{"formula": "zinc dioxide (ZnO2)", "sg": "Pa-3", "xc": "DFT-LDA", "calculated Eg^dir [eV]": 2.303}
{"formula": "BeZn3Te4", "sg": "I-42m", "case": "-2% biaxial strain in the (001) plane", "xc": "WC", "strain energy [meV per atom]": 5.616, "avg. in-plane stress (+ = tension) [GPa]": -1.630}
{"formula": "SiP", "sg": "C2/m", "xc": "r²SCAN+D3(BJ)", "unit-cell edge length a [Å]": 15.71, "length of lattice vector b [Å]": 3.518, "unit-cell parameter c [Å]": 9.290, "ρ [g/cc]": 2.400, "average nearest-neighbor distance ⟨dNN⟩ [Å]": 2.261, "β (conventional cell) [degrees]": 107.3, "lab value": "SiP (Cmc21): density = 2.4 g/cm³ (powder)"}
{"formula": "ordered Cs0.5Na0.5InSi", "sg": "P4mm", "xc": "DFT (PBEsol)", "formation energy [eV/atom]": 0.03}
{"formula": "SnHg2TeSSe", "sg": "P2_1", "xc": "DFT (PBEsol)", "remark": "doubtful", "volume [Å³ per atom]": 30.1}
{"formula": "CsGaSe2", "sg": "C2/c", "case": "at 1.5 GPa", "xc": "DFT (PBEsol)", "volume [Å³ per atom]": 30.3}
{"formula": "KRb2Sc3Te6", "sg": "Cm", "xc": "DFT-LDA", "mixing energy relative to RbScTe2 and KScTe2 in the R3m structure [meV per atom]": 2.616}
{"formula": "AuMg4", "sg": "I4/mmm", "xc": "DFT (PBEsol)", "remark": "without LO-TO splitting", "ω_max(Γ) [cm⁻¹]": 285}
{"formula": "Nb5Ir", "sg": "P2/m", "xc": "HSE12s", "volume [Å³ per atom]": 17.0}
{"formula": "Ti2Sn", "sg": "P6_3/mmc", "xc": "rMS-RPBEl", "formation energy [eV/atom]": -0.41}
{"formula": "scandium sesquitelluride (Sc2Te3)", "sg": "P2_1/m", "xc": "SCAN+rVV10", "effective mass of electrons [m0]": 0.59}
{"formula": "Ti2CoIn", "sg": "F-43m", "xc": "SevenNet-l3i5 (machine-learned potential)", "remark": "without LO-TO splitting", "ω_max(Γ) [cm⁻¹]": 249}